DFT results

r²SCAN+rVV10 predicts that Bi₄Sb₂S₉ [C2/c] has an ionisation energy of a hydrogen-like donor of 4.7 meV, an effective Bohr radius of a hydrogenic donor of 44.6 Å and an ε_static (point-charge screening) of 33.4. r²SCAN+rVV10 gives BeCdTe₂ [I4̄2d] an ionisation energy of a hydrogen-like donor of 56.5 meV, an effective Bohr radius of a hydrogenic donor of 12.7 Å and an ε_static (point-charge screening) of 9.9.